Simulation summary

Task: estimate the transition-state theory on r2SCAN+rVV10 result for the reaction [C2H5S]* + HfCp(NMe2)3 → NMe2* + [C2H5S]Hf(C5H5)(NMe2)2 (HfCp(NMe2)3 = (cyclopentadienyl)tris(dimethylamido)hafnium) at a full inhibitor layer of ethanethiol (bound by EtSH + OH* → C2H5S* + H2O; 3.3 per nm²) on amorphous HfO2 with 6.7 OH per nm² (1.19 nm² cell, gas at 10 Pa) (remark: not checked against measurements; an unconfirmed saddle; one patch of a glass that a learned potential made; the separated products may be too high; with estimated vibrations).
Answer: log₁₀ of the net reaction rate per surface site (s⁻¹) at 150 °C, side reactions ignored -10.9, log₁₀ of the net reaction rate per surface site (s⁻¹) at 250 °C, side reactions ignored -9.6 and log₁₀ of the net reaction rate per surface site (s⁻¹) at 350 °C, side reactions ignored -8.8

Task: estimate the transition-state theory on optB88-vdW//r2SCAN+rVV10 result for the reaction Hf(NMe2)4 → C8H23HfN4* + H* (by C-H scission; Hf(NMe2)4 = tetrakis(dimethylamido)hafnium) at a full inhibitor layer of 2,2,6,6-tetramethyl-3,5-heptanedione (enol) (bound by Hthd → C11H19O2* + ½ H2; 1.9 per nm²) on clean Ru(0001) (1.57 nm² cell, gas at 10 Pa) (remark: not checked against measurements; a product has no bond to the surface, and might desorb; assumes that the H is carried off; with estimated vibrations).
Answer: log₁₀ of the net reaction rate per surface site (s⁻¹) at 150 °C, side reactions ignored -14.3, log₁₀ of the net reaction rate per surface site (s⁻¹) at 250 °C, side reactions ignored -12.8 and log₁₀ of the net reaction rate per surface site (s⁻¹) at 350 °C, side reactions ignored -11.8

Q: What does transition-state theory on HSE06-D3(BJ)//r2SCAN+rVV10 give for the reaction O-H* + Hf(MeCp)2Me(OMe) → O-Hf(MeCp)2Me* + MeOH (Hf(MeCp)2Me(OMe) = methoxo(methyl)bis(methylcyclopentadienyl)hafnium) at a full inhibitor layer of trimethoxy(propyl)silane (bound by Si(nPr)(OMe)3 + H* → SiC5H13O2* + CH4O; 2.8 per nm²) on a-SiO₂ (4.1 OH/nm²) (1.45 nm² cell, gas at 10 Pa) (remark: not checked against measurements; from a constrained structure, not a true saddle; one patch of a glass that a learned potential made; the final products' energy is unknown; the slab has a lower form; with estimated vibrations)?
A: The log₁₀ of the net reaction rate per surface site (s⁻¹) at 150 °C, side reactions ignored is -50.6, the log₁₀ of the net reaction rate per surface site (s⁻¹) at 250 °C, side reactions ignored is -41.9 and the log₁₀ of the net reaction rate per surface site (s⁻¹) at 350 °C, side reactions ignored is -35.9.

Q: What does transition-state theory on rev-vdW-DF2//r2SCAN+rVV10 give for the reaction [C5HF6O2]* + Ru(tmm)(CO)3 → [C5HF6O2]Ru(tmm)(CO)2* + CO (Ru(tmm)(CO)3 = tricarbonyl(trimethylenemethane)ruthenium) at a full inhibitor layer of hexafluoroacetylacetone (enol) (bound by Hhfac + NH2* → C5HO2F6* + NH3; 1.7 per nm²), less one molecule per cell, on NH₂/NH-terminated amorphous Si₃N₄ (4.3 NH₂/nm², 4.3 NH/nm²) (1.16 nm² cell, gas at 10 Pa) (remark: not checked against measurements; its edge-sharing tetrahedra may be unusually reactive; one patch of a glass that a learned potential made; the slab has a lower form; with estimated vibrations)?
A: The log₁₀ of the net reaction rate per surface site (s⁻¹) at 150 °C, side reactions ignored is -16.8, the log₁₀ of the net reaction rate per surface site (s⁻¹) at 250 °C, side reactions ignored is -13.7 and the log₁₀ of the net reaction rate per surface site (s⁻¹) at 350 °C, side reactions ignored is -11.6.

Task: estimate the transition-state theory on optB88-vdW//r2SCAN+rVV10 result for the reaction [C6H6N]* + Ru(EtCp)2 → EtCp* + [C6H6N]Ru(EtCp) (Ru(EtCp)2 = bis(ethylcyclopentadienyl)ruthenium) at a full inhibitor layer of aniline (bound by aniline + OH* → C6H6N* + H2O; 4.5 per nm²) on a-Al₂O₃ (7.2 OH/nm²) (1.11 nm² cell, gas at 10 Pa) (remark: not checked against measurements; a surface atom is drawn up, over an unknown barrier; an inhibitor lifts off the surface, over an unknown barrier; from a constrained structure, not a true saddle; one patch of a glass that a learned potential made; the final products' energy is unknown; the slab has a lower form; with estimated vibrations).
Answer: log₁₀ of the net reaction rate per surface site (s⁻¹) at 150 °C, side reactions ignored -61.3, log₁₀ of the net reaction rate per surface site (s⁻¹) at 250 °C, side reactions ignored -50.1 and log₁₀ of the net reaction rate per surface site (s⁻¹) at 350 °C, side reactions ignored -42.4

Q: What does transition-state theory on rev-vdW-DF2//r2SCAN+rVV10 give for the reaction [S]* + Hf(OtBu)4 → OtBu* + [S]Hf(OtBu)3* (Hf(OtBu)4 = tetrakis(tert-butoxo)hafnium) at a full inhibitor layer of butanethiol (bound by BuSH → C4H9* + S* + ½ H2; 2.7 per nm²) on bare W(110) (1.48 nm² cell, gas at 10 Pa) (remark: not checked against measurements; the product can fall back, so it assumes a further step that takes 1 s; with estimated vibrations)?
A: The log₁₀ of the net reaction rate per surface site (s⁻¹) at 150 °C, side reactions ignored is -39.7, the log₁₀ of the net reaction rate per surface site (s⁻¹) at 250 °C, side reactions ignored is -36.3 and the log₁₀ of the net reaction rate per surface site (s⁻¹) at 350 °C, side reactions ignored is -33.9.

Q: What does transition-state theory on rev-vdW-DF2//r2SCAN+rVV10 give for the reaction [C4H9S]* + Hf(OiPr)4 → OiPr* + [C4H9S]Hf(OiPr)3* (Hf(OiPr)4 = tetraisopropoxohafnium) at a full inhibitor layer of butanethiol (bound by BuSH → C4H9S* + ½ H2; 6.1 per nm²) on bare Cu(111) (1.48 nm² cell, gas at 10 Pa) (remark: not checked against measurements; a higher saddle may lie on the way; a product has no bond to the surface, and might desorb; a surface atom is drawn up, over an unknown barrier; an inhibitor lifts off the surface, over an unknown barrier; an unconfirmed saddle; the product can fall back, so it assumes a further step that takes 1 s; the separated products may be too high; with estimated vibrations)?
A: The log₁₀ of the net reaction rate per surface site (s⁻¹) at 150 °C, side reactions ignored is -40.3, the log₁₀ of the net reaction rate per surface site (s⁻¹) at 250 °C, side reactions ignored is -35.9 and the log₁₀ of the net reaction rate per surface site (s⁻¹) at 350 °C, side reactions ignored is -32.9.

Q: What does transition-state theory on rev-vdW-DF2//r2SCAN+rVV10 give for the reaction MoO2Cl2 → MoO2Cl* + Cl* at a full inhibitor layer of isopropanol (bound by iPrOH → C3H7O* + ½ H2; 3.9 per nm²) on clean Mo(110) (1.54 nm² cell, gas at 10 Pa) (remark: not checked against measurements; an upper limit; the inhibitors move aside, over an unknown barrier; with estimated vibrations)?
A: The log₁₀ of the net reaction rate per surface site (s⁻¹) at 250 °C, side reactions ignored is 4.2, the log₁₀ of the net reaction rate per surface site (s⁻¹) at 400 °C, side reactions ignored is 4.2 and the log₁₀ of the net reaction rate per surface site (s⁻¹) at 550 °C, side reactions ignored is 4.1.